Calculations on the reaction Cu(acac)2 → Cu(acac)* + acac* (dissociative adsorption) on clean molybdenum (110) surface (1.12 nm² cell) with RPBE//r2SCAN+rVV10 (remark: r2SCAN+rVV10 missed its lab check on barriers; a higher saddle may lie on the way; a lower path may exist; crowded by its periodic images; the saddle covers only a later part of the step; the saddle may be that of another motion) yield an activation energy from the adsorbed state of -0.14 eV and an overall reaction barrier, maximum energy rise from any state to a subsequent state of 0.00 eV.

Calculations on the etch step (*N)2(*NH)SiH + HCl(g) → (*N)2(*NH)SiCl + H2(g) (HCl replacing H) on NH2/NH-terminated β-Si3N4(0001) (6.0 NH2/nm², 6.0 NH/nm²) (1.50 nm² cell) with HSE06-D3(BJ)//r2SCAN+rVV10 with a CCSD(T) cluster correction (remark: r2SCAN+rVV10 missed its lab check on barriers; a higher saddle may lie on the way; a proton is already shared or passed in the adsorbed state) yield an activation energy from the adsorbed state of 2.06 eV.

With rev-vdW-DF2 on r2SCAN+rVV10 geometries, we obtain for the reaction In-O + NH3 → In-NH2 + H-O of one molecule with one In-O bond in amorphous InGaZnO4 (at one 2.09 Å bond picked for a low transition state, with the attacked In bonded to 5 O, and the leaving O to 1 Zn and 2 In at angles of 93° and 132° to the bond) (remark: barely checked against measurements; a learned potential made the glass; other bonds change too; probably about 0.2 eV too low, to judge by coupled cluster on molecules; the search is unsure in glasses with a metal; a higher saddle may lie on the way) an activation energy relative to the molecule's lowest-energy state next to the bond of 0.58 eV.

Calculations on the reaction Si-O + HCl → Si-Cl + H-O of one molecule with one Si-O bond in amorphous-phase Al2SiO5 (at one 1.63 Å bond picked as typical, with the attacked Si bonded to 4 O, and the leaving O to 2 Si at an angle of 137° to the bond) with rev-vdW-DF2 on r2SCAN+rVV10 geometries (remark: barely checked against measurements; a learned potential made the glass; other bonds change too; probably about 0.2 eV too low, to judge by coupled cluster on molecules; the search is unsure in glasses with a metal) yield an activation energy relative to the molecule's lowest-energy state next to the bond of 1.38 eV.

Calculations on the reaction Si-H* + TaCl5 → Si-Cl* + TaHCl4 (ligand's swap with surface hydrogen) on H:Si(100)-2×1 with both atoms of every dimer singly terminated (1.18 nm² cell) with rev-vdW-DF2//r2SCAN+rVV10 (remark: not checked against measurements) yield an activation energy from the adsorbed state of 0.97 eV, an energy of the transition state with respect to the infinitely separated reactants of 0.19 eV, an activation barrier for the reverse reaction, starting from the adsorbed products of 0.28 eV and an overall energy barrier including desorption (largest rise from any state to a subsequent one) of 1.11 eV.

Calculations on the etch step (*Ge)SiH2F + HF(g) → *GeH + SiH2F2(g) (HF breaking the last Si-Ge back bond) on Ge(111) with a monolayer of H (one on each outermost Ge atom) (1.25 nm² cell) with HSE06-D3(BJ)//r2SCAN+rVV10 (remark: r2SCAN+rVV10 missed its lab check on barriers) yield an activation energy from the adsorbed state of 1.51 eV, an ETS (relative to separated reactants) of 1.23 eV and an Ea,rev (from adsorbed products) of 2.31 eV.

With RPBE//r2SCAN+rVV10, we obtain for the ligand transfer O* + CCl4 → O-CCl3* + Cl*, which hands Cl to a top Y atom (originally bonded to 5 O) on bare bixbyite Y2O3(111) (1.94 nm² cell) (remark: not checked against measurements; a lower path may exist; the ligand ends on another atom) an activation energy from the adsorbed state of 0.35 eV, an ETS relative to the separated reactants of 0.41 eV, an activation barrier in the reverse direction of 3.19 eV and an overall activation energy, taken as the largest climb from any state to a later one of 0.41 eV.

With RPBE//r2SCAN+rVV10, we obtain for the reaction NH3(g) → NH2* + H* (dissociative adsorption) at two bonded surface atoms (bare C and bare C) on otherwise hydrogen-terminated diamond(110) (1.07 nm² cell) (remark: r2SCAN+rVV10 missed its lab check on barriers) an activation energy from the adsorbed state of 1.54 eV, a TS energy vs. separated reactants of 1.55 eV and a ΔE‡_rev of 2.72 eV.

With rev-vdW-DF2//r2SCAN+rVV10, we obtain for the reaction N-AlMe2* + NH2 → N-AlMe(CH2)* + NH3 (hydrogen abstraction by a radical; following N-H* + AlMe3 → N-AlMe2* + CH4; the grafted Al is bonded to one N and one NH2 of the surface) on (NH2 + H)/AlN(10-10) at a coverage of one NH2 on each surface Al and one H on each surface N (0.93 nm² cell) (remark: not checked against measurements) an activation energy from the adsorbed state of 0.20 eV.

Calculations on the reaction O-H* + (O)2InMe* → (O)3In* + CH4 (later ligand exchange; following O-H* + InMe3 → O-InMe2* + CH4 and then O-H* + O-InMe2* → (O)2InMe* + CH4; the grafted In is bonded to two O and one OH of the surface) on hydroxylated α-Al2O3(0001), with 15.3 bridging OH per nm² (1.37 nm² cell) with HSE06-D3(BJ)//r2SCAN+rVV10 (remark: r2SCAN+rVV10 missed its lab check on barriers) yield an energy barrier from the path's initial state of 2.15 eV and an activation barrier for the reverse reaction, starting from the adsorbed products of 0.90 eV.

Calculations on the reaction SH* → S* + H* (decomposition of an adsorbed fragment; the group's H moves to a surface Sb atom that is three or more bonds from its site, and its S atom bonds to a surface Sb atom that is bonded to its site) at two bonded surface atoms (Ga-SH and Sb-H) on otherwise clean GaSb(110) (1.58 nm² cell) with RPBE//r2SCAN+rVV10 (remark: r2SCAN+rVV10 missed its lab check on barriers) yield an activation barrier of 1.66 eV and a ΔE‡_rev of 0.15 eV.

Calculations on the reaction Ge-O + NH3 → Ge-NH2 + H-O of one molecule with one Ge-O bond in amorphous-phase GeO2 (at the bond with the lowest transition state found) with r2SCAN on r2SCAN+rVV10 geometries (remark: barely checked against measurements; a learned potential made the glass; probably about 0.2 eV too low, to judge by coupled cluster on molecules; not counting bonds whose product is barely a minimum) yield an activation energy relative to the molecule's lowest-energy state next to the bond of 0.62 eV.

Calculations on the reaction O-H* + VOCl3 → O-VCl3(OH)* (addition across a double bond) on low-cristobalite SiO2(101) with 4.9 single silanol groups per square nanometre (1.63 nm² cell) with HSE06-D3(BJ)//r2SCAN+rVV10 (remark: not checked against measurements; a lower path may exist) yield an activation energy from the adsorbed state of 1.09 eV, a TS energy vs. separated reactants of 0.54 eV, a ΔE‡_rev of 0.65 eV and an overall reaction barrier, maximum energy rise from any state to a subsequent state of 1.09 eV.

With HSE06-D3(BJ)//r2SCAN+rVV10, we obtain for the reaction O-SnI3* + H2O → O-SnI2(OH)* + HI (co-reactant's ligand exchange; following O-H* + SnI4 → O-SnI3* + HI; the grafted Sn is bonded to one O and one OH of the surface) on hydroxylated rutile SnO2(110), with 4.7 terminal OH and 4.7 bridging OH per nm² (1.29 nm² cell) (remark: r2SCAN+rVV10 missed its lab check on barriers; sensitive to the slab's thickness; the saddle may be that of another motion) an activation energy from the adsorbed state of 1.32 eV, an energy of the transition state with respect to the infinitely separated reactants of 0.63 eV, an activation barrier for the reverse reaction, starting from the adsorbed products of 0.02 eV and an overall energy barrier including desorption (largest rise from any state to a subsequent one) of 1.67 eV.

With rev-vdW-DF2//r2SCAN+rVV10, we obtain for the reaction Sn (second layer) + Si (top layer) → Sn (top layer) + Si (second layer) (direct exchange between the top two layers; the two bonded atoms swap places directly, with no adatom or vacancy to help) on H-covered Si(001)-2×1, strained by +3.0% in its plane (2.51 nm² cell) (remark: not checked against measurements) an energy barrier from a local minimum to a saddle point, largest along the path of 2.86 eV and a back-reaction barrier (largest minimum-to-saddle climb) of 2.73 eV.

Calculations on the reaction AsH2C(CH3)3(g) → AsHC(CH3)3* + H* (dissociative adsorption; AsHC(CH3)3 goes to the In atom and H to the As atom) at two bonded surface atoms (bare In and bare As) on clean InAs(110) (1.57 nm² cell) with RPBE//r2SCAN+rVV10 (remark: r2SCAN+rVV10 missed its lab check on barriers) yield an activation energy from the adsorbed state of 1.11 eV, a TS energy vs. separated reactants of 1.05 eV and a ΔE‡_rev of 1.00 eV.

With r2SCAN+rVV10, we obtain for the ligand transfer F* + Ga(CH3)3 → CH3* + GaF(CH3)2, which hands CH3 to a top Al atom (originally bonded to 6 F) on 6-coordinate surface site on α-AlF3(01-12) (1.92 nm² cell) (remark: this method missed its lab check on barriers; a higher saddle may lie on the way; the barrier may be largely the molecule's release from another site; the saddle may be that of another motion) an activation energy from the adsorbed state of 1.38 eV, an ETS relative to the separated reactants of -0.11 eV and a reverse activation barrier relative to the adsorbed products of 1.49 eV.

Calculations on the reaction O-H* + AlMe2(OiPr) → O-AlMe(OiPr)* + CH4 (first ligand exchange) on hydroxylated anatase TiO2(001) surface with a terminal OH density of 4.7 nm⁻² (1.28 nm² cell) with rev-vdW-DF2//r2SCAN+rVV10 (remark: r2SCAN+rVV10 missed its lab check on barriers; a barrierless path may exist) yield an activation energy from the adsorbed state of 0.73 eV, a TS energy vs. separated reactants of -1.13 eV and an Ea,rev (from adsorbed products) of 1.66 eV.

With rev-vdW-DF2//r2SCAN+rVV10, we obtain for the reaction O-H* + InCp → O-In* + CpH (first ligand exchange) on hydroxylated wurtzite ZnO(0001), OH_br density = 5.6 nm⁻² (br = bridging) (1.08 nm² cell) (remark: r2SCAN+rVV10 missed its lab check on barriers; the polar slab has an unscreened field) an activation energy from the adsorbed state of 1.01 eV, a TS energy vs. separated reactants of -0.12 eV, an Ea,rev (from adsorbed products) of 0.27 eV and an overall energy barrier including desorption (largest rise from any state to a later one) of 1.10 eV.

Calculations on the reaction SiCl3* → SiCl2* + Cl* (further dissociation; following Si2Cl6 → SiCl3* + SiCl3*; the grafted Si is bonded to one O of the surface; SiCl3 = trichlorosilyl) on unpassivated monoclinic HfO2(-111) surface (1.31 nm² cell) with RPBE//r2SCAN+rVV10 (remark: not checked against measurements) yield an energy barrier from a local minimum to a saddle point, largest along the path of 1.19 eV and a back-reaction barrier (largest minimum-to-saddle climb) of 0.68 eV.

Calculations on the etch step CH3F(g) → CH3 (on 1 O) + F (on 2 Zr) (CH3F breaking its C-F bond) on clean (001) face of ZrO2 in the monoclinic phase (1.07 nm² cell) with RPBE//r2SCAN+rVV10 (remark: not checked against measurements; the surface is metastable, as it has a lower form) yield an activation energy from the adsorbed state of 1.36 eV, an ETS (relative to separated reactants) of 1.28 eV and a backward activation energy Ea,b of 2.87 eV.

Calculations on the reaction In(CH3)2* → InCH3* + CH3* (decomposition of an adsorbed fragment; the group's CH3 moves to a surface Al atom that is three or more bonds from its site, and its In atom bonds to a surface As atom that is two bonds from its site) at two bonded surface atoms (Al-CH3 and As-In(CH3)2) on otherwise clean (110)-oriented AlAs surface (1.36 nm² cell) with RPBE//r2SCAN+rVV10 (remark: r2SCAN+rVV10 missed its lab check on barriers) yield an activation barrier of 0.25 eV and a ΔE‡_rev of 0.16 eV.

Calculations on the reaction AsH2C(CH3)3(g) → AsHC(CH3)3* + H* (dissociative adsorption; AsHC(CH3)3 goes to the Ga atom and H to the As atom) at two top atoms that face each other across a trough (bare Ga and bare As) on GaAs(110) clean surface (1.35 nm² cell) with r2SCAN+rVV10 (remark: this method missed its lab check on barriers) yield an activation energy from the adsorbed state of 0.59 eV, a TS energy vs. separated reactants of -0.43 eV and a ΔE‡_rev of 0.09 eV.

Calculations on the reaction GeH4 → GeH3* + H* (dissociative adsorption) on bare Al(111) (1.10 nm² cell) with r2SCAN+rVV10 (remark: this method missed its lab check on barriers) yield an activation energy from the adsorbed state of 0.67 eV, a TS energy vs. separated reactants of 0.47 eV, a ΔE‡_rev of 0.57 eV and an overall reaction barrier, maximum energy rise from any state to a subsequent state of 0.67 eV.